DFT results

| Crystal | Case | Functional | Remark | Minimum segregation energy over all sites, relative to a substitutional site in bulk MoSi2 (negative if bound) [eV] |
|---|---|---|---|---|
| C11b MoSi2 with As substituted on Si sites at the (114)[1-10] symmetric tilt grain boundary | solute coverage of one atom per 0.81 nm² | r²SCAN | not checked against measurements | -0.57 |